Calculated properties

According to ωB97M-V/SMD//B3LYP-D4, the second transition state for Al–N bond cleavage in Al(OH)$_{2}$(H$_{2}$O)-NHAl(OH)$_{2}$(H$_{2}$O) (AlN cluster model) by HF in aqueous solution (3 further explicit waters, etchant at 1 mol/L, a path on which the metal first binds the new group; at this point: Al-N breaks) has a Wiberg index of the scissile Al–N bond to the leaving group of 0.10, a q$_{IAO}$(central Al) of 1.56 e and a net atomic charge of the leaving N from IAO population analysis of -1.08 e.
At the ωB97M-V/SMD//B3LYP-D4 level, the second intermediate in the aqueous cleavage of the Al-N bond of Al(OH)2(H2O)-NHAl(OH)2(H2O) (a cluster model of AlN) by H2O2 (keeping its O-O bond) (3 further explicit waters, etchant at 1 mol/L, a path on which the metal first binds the new group; at this point: with the bond whole and a new group other than water on the metal) shows a Wiberg index of the scissile Al–N bond to the leaving group of 0.47, a q$_{IAO}$(central Al) of 1.48 e and a net atomic charge of the leaving N from IAO population analysis of -1.05 e.
According to ωB97M-V/SMD//B3LYP-D4, the transition state in the aqueous cleavage of the Al-N bond of [Al(OH)3-NH2]⁻ (a cluster model of AlN in an alkali) by water (3 further explicit waters, in pure water, hydrolysis; at this point: Al-N breaks) has a Wiberg index of the scissile Al–N bond to the leaving group of 0.15, a q$_{IAO}$(central Al) of 1.46 e and a net atomic charge of the leaving N from IAO population analysis of -0.83 e.